First-principles data

GGA-PBE gives CrVOF5 (space group P21, #4) a density of 3.43 g/cm³, a formation energy with respect to competing phases of 9 meV atom⁻¹ and a cohesion energy of 4.98 eV/atom.
r²SCAN+U predicts that cubic Cu$_{3}$Fe$_{4}$ThO$_{12}$ (space group Im$\bar{3}$) has a density of 6.78 g/cm³, a formation energy with respect to competing phases of 40 meV atom⁻¹ and a density of states at the Fermi level of 0.32 per eV per atom.